DFT results

formula	theory	interface energy [J/m^2]
Ge (001) with a Ti2Cu3 overlayer	r2SCAN meta-GGA	-0.30
ReSi on Si(110), with segregated C	r2SCAN meta-GGA	1.37
Si (110) with a TaSi2 overlayer, with Pd segregation	r2SCAN meta-GGA	1.21
3C-SiC (110) with a ZrGe overlayer	r2SCAN meta-GGA	2.21
Nb3Au2 on Cd2SeTe(001)	r2SCAN meta-GGA	0.37
AuAl2 on AlGaN2(0001)	r2SCAN meta-GGA	1.64
Pt on AlP(001)	r2SCAN meta-GGA	-1.91
AgZn on 6H-SiC(0001)	r2SCAN meta-GGA	1.84
β-Ga2O3 (-201) with a CoZn13 overlayer	r2SCAN meta-GGA	1.05
Ga2AsSb (001) with a ZrSi overlayer	r2SCAN meta-GGA	0.60
ZnTe (001) with a Ti overlayer	r2SCAN meta-GGA	0.16
Ti3Pd5 on GaP(001)	r2SCAN meta-GGA	0.16